At the r2SCAN+rVV10 level, La<sub>8</sub>Bi<sub>3</sub>AsTe<sub>4</sub> (R-3m, No. 166) shows a density of states at the Fermi level with spin-orbit coupling of 0.47 per eV per atom. According to r²SCAN, Ta<sub>5</sub>W<sub>4</sub>Ir (P4/mmm, No. 123) has a density of states at the Fermi level with spin-orbit coupling of 0.52 per eV per atom and an atomization energy per atom with SOC of 7.65 eV per atom. According to r²SCAN, NiPd2Pt5 (I4/mmm) has a density of states at the Fermi level with spin-orbit coupling of 1.09 per eV per atom. At the r²SCAN level, TiTaPd (P4/nmm, No. 129) shows a density of states at the Fermi level with spin-orbit coupling of 0.73 per eV per atom. According to r2SCAN+rVV10, Y<sub>5</sub>BiSb<sub>4</sub> (R-3m, No. 166) has a density of states at the Fermi level with spin-orbit coupling of 0.14 per eV per atom. At the r²SCAN level, Pd<sub>8</sub>SiTe<sub>2</sub> (C2/m, No. 12) shows a density of states at the Fermi level with spin-orbit coupling of 0.34 per eV per atom. According to r2SCAN+rVV10, LaSnTe (P4/nmm, No. 129) has a density of states at the Fermi level with spin-orbit coupling of 0.59 per eV per atom. According to r2SCAN+rVV10, PtBi<sub>2</sub> (Pbca, No. 61) has a density of states at the Fermi level with spin-orbit coupling of 0.21 per eV per atom. According to r²SCAN, Mg<sub>2</sub>CuAu<sub>9</sub> (P4/mmm, No. 123) has a density of states at the Fermi level with spin-orbit coupling of 0.31 per eV per atom. According to r²SCAN, La<sub>2</sub>Pt<sub>5</sub>Si (Imm2, No. 44) has a density of states at the Fermi level with spin-orbit coupling of 0.26 per eV per atom and an atomization energy per atom with SOC of 5.82 eV per atom. At the r²SCAN level, La<sub>2</sub>Pt<sub>3</sub>Al<sub>4</sub>Si<sub>2</sub> (Cmmm, No. 65) shows a density of states at the Fermi level with spin-orbit coupling of 0.45 per eV per atom and an atomization energy per atom with SOC of 5.33 eV per atom. According to r²SCAN, RhPt3Bi4 (P2/m) has a density of states at the Fermi level with spin-orbit coupling of 0.45 per eV per atom. At the r²SCAN level, HfFeIrSn (F-43m) shows a density of states at the Fermi level with spin-orbit coupling of 0.38 per eV per atom. At the r²SCAN level, Sc<sub>2</sub>TaPd<sub>9</sub> (P4/mmm, No. 123) shows a density of states at the Fermi level with spin-orbit coupling of 0.15 per eV per atom. At the r²SCAN level, Ir<sub>5</sub>Sn<sub>7</sub> (I4mm, No. 107) shows a density of states at the Fermi level with spin-orbit coupling of 0.40 per eV per atom. At the r²SCAN level, CaIn<sub>2</sub>GaSn (Cmcm, No. 63) shows a density of states at the Fermi level with spin-orbit coupling of 0.40 per eV per atom. According to r²SCAN, Tl (Im-3m, No. 229) has a density of states at the Fermi level with spin-orbit coupling of 0.46 per eV per atom. At the r2SCAN+U level, Sr<sub>3</sub>NiIr<sub>2</sub>O<sub>9</sub> (P-3m1, No. 164) shows a density of states at the Fermi level with spin-orbit coupling of 0.21 per eV per atom. At the r²SCAN level, YAuGa (P-6m2) shows a density of states at the Fermi level with spin-orbit coupling of 0.30 per eV per atom. At the r²SCAN level, Mg<sub>5</sub>Au<sub>4</sub>In (P4/mmm, No. 123) shows a density of states at the Fermi level with spin-orbit coupling of 0.28 per eV per atom. At the r²SCAN level, Sc<sub>6</sub>Bi<sub>2</sub>SbSe<sub>3</sub> (C2/m, No. 12) shows a density of states at the Fermi level with spin-orbit coupling of 0.52 per eV per atom. According to r²SCAN, Rh<sub>2</sub>GaSn (P4/mmm, No. 123) has a density of states at the Fermi level with spin-orbit coupling of 0.35 per eV per atom. At the r²SCAN level, Pd4PtBi2 (C2/m) shows a density of states at the Fermi level with spin-orbit coupling of 0.43 per eV per atom. According to r²SCAN, Hf<sub>6</sub>MnRu<sub>5</sub> (Immm, No. 71) has a density of states at the Fermi level with spin-orbit coupling of 0.20 per eV per atom and an atomization energy per atom with SOC of 6.56 eV per atom. According to r²SCAN, Ca<sub>3</sub>IrIn (Fmmm, No. 69) has a density of states at the Fermi level with spin-orbit coupling of 0.55 per eV per atom. At the r²SCAN level, Pt<sub>6</sub>GaAl (P4/mmm, No. 123) shows a density of states at the Fermi level with spin-orbit coupling of 0.66 per eV per atom. According to r²SCAN, HfVGa (Imma, No. 74) has a density of states at the Fermi level with spin-orbit coupling of 0.60 per eV per atom. At the r²SCAN level, V<sub>4</sub>Rh<sub>3</sub>Ir (Pmc2<sub>1</sub>, No. 26) shows a density of states at the Fermi level with spin-orbit coupling of 0.43 per eV per atom and an atomization energy per atom with SOC of 5.57 eV per atom. According to r2SCAN+U+rVV10, CuIBr (P2<sub>1</sub>/c, No. 14) has a density of states at the Fermi level with spin-orbit coupling of 0.67 per eV per atom. According to r²SCAN, ζ-Cu<sub>10</sub>Sn<sub>3</sub> (P6<sub>3</sub>/m, No. 176) has a density of states at the Fermi level with spin-orbit coupling of 0.22 per eV per atom. According to r²SCAN, TaRhIrPd (Pmmm, No. 47) has a density of states at the Fermi level with spin-orbit coupling of 0.76 per eV per atom. According to r²SCAN, Sc<sub>2</sub>PtCuGa<sub>4</sub> (Amm2, No. 38) has a density of states at the Fermi level with spin-orbit coupling of 0.29 per eV per atom.